Simulation summary

BaBi2Al4O12 [I4/m]
functional: DFT-r2SCAN
average QTAIM charge of Ba: 1.69 e
average QTAIM charge of Bi: 2.63 e
average QTAIM charge of Al: 2.59 e
average QTAIM charge of O: -1.44 e